Simulation summary

Within r2SCAN, the (110) facet of Sn5Te6 (tin telluride) [C2/m, monoclinic] (18.6 Å film) is found to have an average distance from each atom to its closest neighbor of 2.989 Å, an extent of the slab's atomic coordinates along the surface normal of 17.66 Å and a shortest interatomic distance d_min of 2.909 Å.
La3In2Ge [P-3m1] was studied in r2SCAN, where its atomic volume equals 29.2 A^3/atom.
Within PBEsol+DMFT, V2Se3 (vanadium selenide) [P2_1/m, monoclinic] is found to have a calculated bandgap energy of 0.00 eV.
The (100) surface of Pb3O4 [Pbam] (6.8 Å film) was studied in SevenNet-l3i5 (machine-learned potential), where its γ_surf equals 0.24 J/m2.
Within HSE06+D3, a sheet of FeC6Sn2N6 [P-3, trigonal] (1 layer) is found to have a valence band maximum below the vacuum level of 6.46 eV.
The (100) facet of AlSnS2 (aluminum tin sulfide) [I4/mcm, tetragonal] (3.9 Å film) was studied in r2SCAN+SOC, where its γ_surf equals 0.23 J/m2.
Within r2SCAN, a nickel-on-zinc substitution (5-fold site) in Sr2Au4AgZn3 intermetallic [C222, orthorhombic] (1 in 9) is found to have a lattice parameter a of 6.390 Å, a length of lattice vector b of 6.397 Å, a cell length c of 10.54 Å, an avg. dopant–NN distance (5 neighbors) of 2.555 Å and a change in average atomic volume of -1.218 %.
The (11-20) facet of FrLuS2 (francium lutetium sulfide) [P6_3/mmc, hexagonal] (6.0 Å film) was studied in HSE06, where its valence band maximum below the vacuum level equals 4.23 eV.
A neutral zirconium interstitial in Zr2N2O [I4/mmm, tetragonal] (25-atom cell, from the pure elements) was studied in HSE06 (remark: doubtful: it includes the strain energy of another functional's geometry), where its formation enthalpy equals 2.35 eV.
Within r2SCAN, the neutral barium vacancy in Ba2YbBiO6 (barium ytterbium bismuth oxide) [R-3, rhombohedral] (30-atom cell) (remark: doubtful) is found to have a DOS within ~0.4 eV of EF of 1.142 states/eV per atom.
Within PBEsol+D3(BJ), GaGe2Sb(110) surface [I-42d, tetragonal] (10.4 Å film) is found to have a calculated bandgap energy of 0.00 eV.
The (001) facet of Ti3W intermetallic [Cmcm, orthorhombic] (6.6 Å film) was studied in PBEsol, where its DOS within ~0.2 eV of EF equals 1.631 states/eV per atom.
Pb2SnTeSe2 [Cm, monoclinic] was studied in r2SCAN, where its formation energy from the elements equals -0.52 eV/atom.
The (10-10) facet of AuIn intermetallic [P6_3/mmc, hexagonal] (3.7 Å film) was studied in HISS+SOC (remark: doubtful), where its DOS within ~0.2 eV of EF equals 0.392 states/eV per atom.
Within MACE-MPA-0 (machine-learned potential), BaRuV2O8 (barium ruthenium vanadium oxide) [P-3m1, trigonal] is found to have an atomic volume of 16.5 A^3/atom.
Within HSE06, Sb substituting for Te (next to 2 Cd and 2 Mg) in Mg3CdTe4 [P-4m2] (1 in 16) (remark: doubtful: it includes the strain energy of another functional's geometry) is found to have an energy of substitution of 2.36 eV.
Within PBEsol, a substitutional tungsten dopant in bcc Fe (1 in 32) is found to have a DOS within ~0.4 eV of EF of 0.866 states/eV per atom, a spin polarization near EF of 30.43 %, a cell spin magnetic moment of 65.35 μB and a largest atomic spin magnetic moment of 2.392 μB.
A cadmium-on-lithium substitution in zincblende LiCl (1 in 27) was studied in r2SCAN, where its lattice parameter a equals 5.512 Å, its avg. dopant–NN distance (4 neighbors) equals 2.753 Å and its change in average atomic volume equals 2.493 %.
Within r2SCAN, an aluminum-on-silicon substitution (next to 10 Ni) in CoNi7Si2Ge2 [Pm, monoclinic] (1 in 4) is found to have a lattice parameter a of 5.010 Å, a length of lattice vector b of 3.723 Å, a cell length c of 7.151 Å, an avg. dopant–NN distance (10 neighbors) of 2.459 Å and a change in average atomic volume of 0.339 %.
A cobalt-on-nickel substitution in CuNiP (copper nickel phosphide) [F-43m, cubic] (1 in 8) was studied in LDA (remark: doubtful: it includes the strain energy of another functional's geometry), where its energy of substitution equals -0.01 eV.
Within r2SCAN+SOC, a gallium-on-germanium substitution in SrMg6Ge2 (strontium magnesium germanide) [P4/mmm, tetragonal] (1 in 8) is found to have a DOS within ~0.4 eV of EF of 0.305 states/eV per atom.
Within r2SCAN+D3(BJ)+SOC, the (001) facet of WRh3 intermetallic [Pmmn, orthorhombic] (14.2 Å film) (remark: doubtful: it includes the strain energy of another functional's geometry) is found to have a γ_surf of 3.14 J/m2.
The (001) facet of Nb6Mo5Pt intermetallic [Immm, orthorhombic] (20.3 Å film) was studied in LDA, where its DOS within ~0.2 eV of EF equals 0.721 states/eV per atom.
An iodine-on-tellurium substitution (site 1 of 2) in Sc4SiTe3 [I4/mmm, tetragonal] (1 in 15) was studied in LDA, where its DOS within ~0.4 eV of EF equals 0.515 states/eV per atom.